Relaxed structures from a DFT study of cleavage through a sheet of Si on Co sites in the (111) plane of CoSi2 (Fm-3m); fluorite-type structure, 2.05 Si per nm² or 1 per 4 primitive cells of the plane, neutral cell, cut between atomic planes 1.53 Å apart, with Si outermost on both sides

They can include metastable forms, forms that only their symmetry keeps from distorting, and reference structures, such as a clean host or a free molecule. Many lattices were held, and may come from another functional. Learned potentials proposed many of the starting structures, and made any amorphous part.

A slab (15 Co and 33 Si atoms), relaxed in r2SCAN with the first 16 atoms held:
48
Lattice="7.5133 0 0 3.7567 6.5068 0 0 0 23.2" pbc="T T F"
Co 3.758 2.168 10.084
Co 7.514 2.168 10.084
Co 5.636 5.422 10.084
Co 9.393 5.422 10.084
Si 1.879 3.253 10.851
Si 5.636 3.253 10.851
Si 3.758 6.506 10.851
Si 7.514 6.506 10.851
Si 3.758 2.168 12.385
Si 7.514 2.168 12.385
Si 5.636 5.422 12.385
Si 9.393 5.422 12.385
Co 1.879 3.253 13.151
Co 5.636 3.253 13.151
Co 3.758 6.506 13.151
Co 7.514 6.506 13.151
Si 1.878 3.254 6.384
Si 5.637 3.254 6.384
Si 3.758 6.506 6.403
Si 7.514 6.504 6.384
Co 1.88 1.084 7.033
Co 5.635 1.084 7.033
Co 3.758 4.336 7.033
Co 7.514 4.337 7.022
Si 3.758 2.168 7.795
Si 7.514 2.174 7.794
Si 5.641 5.419 7.794
Si 9.388 5.419 7.794
Si 1.875 1.081 9.334
Si 5.64 1.081 9.334
Si 3.758 4.342 9.334
Si 7.514 4.337 9.329
Si 7.514 4.337 13.834
Si 1.88 1.084 13.893
Si 5.636 1.084 13.893
Si 3.758 4.337 13.893
Si 3.758 0.062 15.415
Si 1.933 3.222 15.415
Si 5.582 3.222 15.415
Si 3.758 6.506 15.387
Co 1.886 1.088 16.215
Co 5.629 1.088 16.215
Co 3.758 4.329 16.215
Si 7.514 4.337 16.616
Si 3.758 2.168 16.801
Si 7.514 1.983 16.954
Si 5.475 5.514 16.954
Si 9.553 5.514 16.954

A periodic cell of the crystal with a sheet of the guest (Co5Si11), relaxed in r2SCAN with its height free:
{"group": "R-3m", "cell": {"a": 7.513, "c": 37.103}, "sites": [["Co", "3b", 0, 0, 0.5], ["Co", "6c", 0, 0, 0.2498], ["Co", "9d", 0, 0.5, 0.5], ["Co", "9e", 0, 0.5, 0], ["Co", "18h", 0.0007, 0.5003, 0.7499], ["Si", "3a", 0, 0, 0], ["Si", "6c", 0, 0, 0.0667], ["Si", "6c", 0, 0, 0.1871], ["Si", "6c", 0, 0, 0.3111], ["Si", "6c", 0, 0, 0.4381], ["Si", "18h", 0.0002, 0.5001, 0.1873], ["Si", "18h", 0.0019, 0.501, 0.4384], ["Si", "18h", 0.0027, 0.5013, 0.9365], ["Si", "18h", 0.0214, 0.5107, 0.3107]]}
